Calculated properties

r²SCAN predicts that NaClF2 (R-3m) has an electrons per atom (filled shells, Cl 3p) of 4.6, a band centre from the valence band top (filled shells, Cl 3p) of -1.80 eV, an electrons per atom (filled shells, F 2p) of 5.5 and a band centre from the valence band top (filled shells, F 2p) of -3.56 eV.

r²SCAN predicts that WPt2 (I4/mmm, no. 139) has an electrons per atom (filled shells, W 5d) of 4.9, a band centre from the Fermi level (filled shells, W 5d) of -3.55 eV, an electrons per atom (filled shells, Pt 5d) of 8.9 and a band centre from the Fermi level (filled shells, Pt 5d) of -4.14 eV.

r2SCAN+rVV10 gives C16H12Cl2N4Zn (P-1, no. 2) an electrons per atom (filled shells, H 1s) of 0.7, a band centre from the valence band top (filled shells, H 1s) of -5.60 eV, an electrons per atom (filled shells, Cl 3p) of 5.7 and a band centre from the valence band top (filled shells, Cl 3p) of -1.14 eV.

r2SCAN+rVV10 gives CrTi3Te8 (R-3m, no. 166) an electrons per atom (filled shells, Te 5p) of 4.4 and a band centre from the Fermi level (filled shells, Te 5p) of -2.57 eV.

r2SCAN+rVV10 gives RbAgCaCl4 (P2_1/m, no. 11) an electrons per atom (filled shells, Rb 4p) of 6.0, a band centre from the valence band top (filled shells, Rb 4p) of -9.40 eV, an electrons per atom (filled shells, Ag 4d) of 9.9, a band centre from the valence band top (filled shells, Ag 4d) of -1.64 eV, an electrons per atom (filled shells, Cl 3p) of 5.7 and a band centre from the valence band top (filled shells, Cl 3p) of -2.10 eV.

r²SCAN predicts that Mn2Ga2Si (P-3m1, no. 164) has an electrons per atom (filled shells, Mn 3d) of 5.9, a band centre from the Fermi level (filled shells, Mn 3d) of -2.14 eV, an electrons per atom (filled shells, Ga 4s) of 1.1, a band centre from the Fermi level (filled shells, Ga 4s) of -6.97 eV, an electrons per atom (filled shells, Ga 4p) of 2.3 and a band centre from the Fermi level (filled shells, Ga 4p) of -3.79 eV.

r²SCAN gives ZrRh5Si (P4/mmm, no. 123) an electrons per atom (filled shells, Zr 4d) of 2.9, a band centre from the Fermi level (filled shells, Zr 4d) of -2.61 eV, an electrons per atom (filled shells, Rh 4d) of 8.3, a band centre from the Fermi level (filled shells, Rh 4d) of -2.52 eV, an electrons per atom (filled shells, Si 3p) of 2.7 and a band centre from the Fermi level (filled shells, Si 3p) of -4.00 eV.

r²SCAN predicts that Cs2KLaF6 (P2_1/c, no. 14) has an electrons per atom (filled shells, La 4f) of 0.2, a band centre from the valence band top (filled shells, La 4f) of -0.43 eV, an electrons per atom (filled shells, F 2p) of 5.7 and a band centre from the valence band top (filled shells, F 2p) of -0.60 eV.

r²SCAN predicts that Ta6MoIr (I4/mmm, no. 139) has an electrons per atom (filled shells, Ta 5d) of 4.0, a band centre from the Fermi level (filled shells, Ta 5d) of -2.22 eV, an electrons per atom (filled shells, Mo 4d) of 5.4, a band centre from the Fermi level (filled shells, Mo 4d) of -2.18 eV, an electrons per atom (filled shells, Ir 5d) of 7.8 and a band centre from the Fermi level (filled shells, Ir 5d) of -3.91 eV.

r2SCAN+U gives SrCoPuO5 (C2/c, no. 15) an electrons per atom (filled shells, Co 3d) of 7.1, a band centre from the valence band top (filled shells, Co 3d) of -2.80 eV, an electrons per atom (filled shells, Pu 6d) of 1.6, a band centre from the valence band top (filled shells, Pu 6d) of -3.88 eV, an electrons per atom (filled shells, Pu 5f) of 4.7 and a band centre from the valence band top (filled shells, Pu 5f) of -2.08 eV.

r2SCAN+U predicts that Ba3NiRuIrO9 (P-3m1, no. 164) has an electrons per atom (filled shells, Ir 5d) of 6.4, a band centre from the Fermi level (filled shells, Ir 5d) of -4.74 eV, an electrons per atom (filled shells, O 2p) of 5.0 and a band centre from the Fermi level (filled shells, O 2p) of -3.82 eV.

r2SCAN+rVV10 gives C14H20N6O8S2Zn (P-1, no. 2) an electrons per atom (filled shells, Zn 3d) of 10, a band centre from the valence band top (filled shells, Zn 3d) of -4.68 eV, an electrons per atom (filled shells, C 2p) of 2.5, a band centre from the valence band top (filled shells, C 2p) of -5.70 eV, an electrons per atom (filled shells, O 2p) of 4.8 and a band centre from the valence band top (filled shells, O 2p) of -5.12 eV.

r²SCAN predicts that Zr4Mo2Sn3C3 (C2/c) has an electrons per atom (filled shells, Zr 4d) of 3.0, a band centre from the Fermi level (filled shells, Zr 4d) of -3.06 eV, an electrons per atom (filled shells, Mo 4d) of 5.1, a band centre from the Fermi level (filled shells, Mo 4d) of -3.06 eV, an electrons per atom (filled shells, Sn 5s) of 1.4 and a band centre from the Fermi level (filled shells, Sn 5s) of -7.90 eV.

r2SCAN+rVV10 predicts that ordered KBa0.5Ca0.5Cl3 (P2_1/c, no. 14) has an electrons per atom (filled shells, K 3p) of 6.0, a band centre from the valence band top (filled shells, K 3p) of -10.98 eV, an electrons per atom (filled shells, Ba 5p) of 6.0, a band centre from the valence band top (filled shells, Ba 5p) of -10.10 eV, an electrons per atom (filled shells, Cl 3p) of 5.8 and a band centre from the valence band top (filled shells, Cl 3p) of -0.73 eV.

r2SCAN+rVV10 predicts that C12H28Cd3N30O2 (C2) has an electrons per atom (filled shells, N 2p) of 3.9, a band centre from the valence band top (filled shells, N 2p) of -5.21 eV, an electrons per atom (filled shells, H 1s) of 0.5 and a band centre from the valence band top (filled shells, H 1s) of -8.15 eV.

r²SCAN gives V2IrSi (Immm) an electrons per atom (filled shells, V 3d) of 4.0, a band centre from the Fermi level (filled shells, V 3d) of -2.01 eV, an electrons per atom (filled shells, Ir 5d) of 8.0, a band centre from the Fermi level (filled shells, Ir 5d) of -4.27 eV, an electrons per atom (filled shells, Si 3p) of 3.0 and a band centre from the Fermi level (filled shells, Si 3p) of -4.92 eV.

r²SCAN predicts that Sc2CuAs (P21/m) has an electrons per atom (filled shells, Sc 3d) of 1.9, a band centre from the Fermi level (filled shells, Sc 3d) of -1.83 eV, an electrons per atom (filled shells, Cu 3d) of 9.6, a band centre from the Fermi level (filled shells, Cu 3d) of -3.57 eV, an electrons per atom (filled shells, As 4s) of 1.6 and a band centre from the Fermi level (filled shells, As 4s) of -11.84 eV.

r2SCAN+rVV10 gives Hg2SeBrCl (C2/m, no. 12) an electrons per atom (filled shells, Hg 5d) of 9.9, a band centre from the valence band top (filled shells, Hg 5d) of -5.98 eV, an electrons per atom (filled shells, Se 4p) of 4.7, a band centre from the valence band top (filled shells, Se 4p) of -1.97 eV, an electrons per atom (filled shells, Br 4p) of 5.6 and a band centre from the valence band top (filled shells, Br 4p) of -1.71 eV.

r2SCAN+rVV10 predicts that P4S6 (tetraphosphorus hexasulfide) (P2_1/c, no. 14) has an electrons per atom (filled shells, P 3p) of 3.0, an electrons per atom (filled shells, S 3p) of 4.4 and a band centre from the valence band top (filled shells, S 3p) of -3.07 eV.

r²SCAN gives ScAu8Al2 (C2/m, no. 12) an electrons per atom (filled shells, Sc 3d) of 1.9, a band centre from the Fermi level (filled shells, Sc 3d) of -3.18 eV, an electrons per atom (filled shells, Au 5d) of 9.7, a band centre from the Fermi level (filled shells, Au 5d) of -5.30 eV, an electrons per atom (filled shells, Al 3p) of 2.5 and a band centre from the Fermi level (filled shells, Al 3p) of -4.82 eV.

r2SCAN+U+rVV10 predicts that LiCo(CO3)2·4H2O (Cc, no. 9) has an electrons per atom (filled shells, Co 3d) of 7.2, a band centre from the valence band top (filled shells, Co 3d) of -1.51 eV, an electrons per atom (filled shells, H 1s) of 0.4, a band centre from the valence band top (filled shells, H 1s) of -6.69 eV, an electrons per atom (filled shells, C 2p) of 1.4 and a band centre from the valence band top (filled shells, C 2p) of -5.97 eV.

r2SCAN+rVV10 predicts that Hf(HPO3)2 (P-3, no. 147) has an electrons per atom (filled shells, O 2p) of 5.0 and a band centre from the valence band top (filled shells, O 2p) of -2.59 eV.

r2SCAN+rVV10 predicts that Rb3PaU2Te6 (C2/m, no. 12) has an electrons per atom (filled shells, Rb 4p) of 6.0, a band centre from the Fermi level (filled shells, Rb 4p) of -12.69 eV, an electrons per atom (filled shells, Pa 6d) of 2.4, an electrons per atom (filled shells, Pa 5f) of 1.9, a band centre from the Fermi level (filled shells, Pa 5f) of -0.84 eV and an electrons per atom (filled shells, U 6d) of 2.2.

r²SCAN gives AgGa4Al7 (P-3m1) an electrons per atom (filled shells, Ag 4d) of 9.8, a band centre from the Fermi level (filled shells, Ag 4d) of -5.78 eV, an electrons per atom (filled shells, Ga 4s) of 1.2, a band centre from the Fermi level (filled shells, Ga 4s) of -5.58 eV, an electrons per atom (filled shells, Ga 4p) of 2.0 and a band centre from the Fermi level (filled shells, Ga 4p) of -4.58 eV.